With PBEsol, we obtain for a (010) thin film of Ba-Au compound Ba3Au4 (about 12 Å thick, with Ni for the outermost Au) a WF of 2.52 eV.